Calculated properties

missing Si atom near the interface of SiO2 with Si(001) (model 3), 8.8 Å into the Si from interface 2, at a site bonded to 4 Si
functional: TASK
remark: one site in one model; shallow levels aren't counted; a nearby site is lower; a lower state of another sort isn't counted; the defect moves or rebonds away from this site; the carrier is trapped on other atoms nearby
stable charge with the Fermi level at the VBM of Si: 0.00 e
stable charge with the Fermi level at the CBM of Si: -2 e